Computed values

With HSE, we obtain for the (10-10) face of hexagonal Zr3Ru2NiGa3 [P-62m] (film 12.3 angstroms in thickness) an E_vac − EF of 4.0 eV.
Calculations on the (1 0 0) face of tetragonal Ca2Sc2Sb2P [I4/mmm] (film 12.1 angstroms in thickness) with SG4 yield an E_vac − EF of 3.2 eV.
With r²SCAN+rVV10, we obtain for the (1 1 0) face of tetragonal Ti4NiZn [P4/mmm] (film 8.4 angstroms in thickness) (remark: doubtful: the cells may be in different spin or electronic states, so their differences needn't come from the stated change) an E_vac − EF of 4.1 eV.
With HSE, we obtain for the (11-20) face of rhombohedral BaIrGa2 [R-3m] (film 8.6 angstroms in thickness) an E_vac − EF of 3.2 eV.
Calculations on the (11-20) face of rhombohedral Ba2Pd6AlSb [R-3m] (film 10.3 angstroms in thickness) with optB88-vdW (remark: doubtful: the cell's symmetry or starting geometry may have kept it from a lower structure) yield an E_vac − EF of 4.1 eV.
Calculations on the (1 0 0) face of tetragonal Sc4Ga2O [I4/mmm] (film 10.4 angstroms in thickness) with GGA-PBEsol yield an E_vac − EF of 3.2 eV.
Calculations on the (1 0 0) face of tetragonal ZrNi2Si2 [P4/nmm] (film 5.7 angstroms in thickness) with OFR2 yield an E_vac − EF of 4.5 eV.
Calculations on the (10-10) surface of Mg4NiAu2 [R-3m] (6.4 Å film) with rMS-RPBEl yield an E_vac − EF of 3.5 eV.
Calculations on a (101) thin film of Mg2HfZn3 (approximately 12 Å thick, {310} in cubic notation, with calcium replacing the outermost magnesium) with optB88-vdW yield an E_vac − EF of 2.4 eV.
With r²SCAN, we obtain for the (1 0 0) face of tetragonal Fe4CoPdNi2 [I4mm] (film 3.6 angstroms in thickness) an E_vac − EF of 4.5 eV.
Calculations on the (1 1 0) face of tetragonal TaAu2Cu [P4mm] (film 4.1 angstroms in thickness) with r²SCAN+SOC yield an E_vac − EF of 4.5 eV.
Calculations on a (100) thin film of Pd2Au6Al (~14 Å thick, indexed on the ordered crystal's axes, outermost Au replaced by Cu) with vdW-DF3-opt2 yield an E_vac − EF of 5.1 eV.
With r²SCAN+SOC, we obtain for the (1 1 0) face of orthorhombic Hf2Zn2Ga [Cmmm] (film 8.0 angstroms in thickness) an E_vac − EF of 3.8 eV.
With r²SCAN+SOC, we obtain for the (010) surface of La3Al3Si [Imm2] (4.4 Å film) an E_vac − EF of 3.1 eV.
Calculations on the (0 0 1) face of tetragonal HgCd2 [I4/mmm] (film 17.3 angstroms in thickness) with TASK yield an E_vac − EF of 3.4 eV.
With r²SCAN, we obtain for the (1 1 0) face of cubic ScMnRh2 [Fm-3m] (film 4.4 angstroms in thickness) an E_vac − EF of 4.1 eV.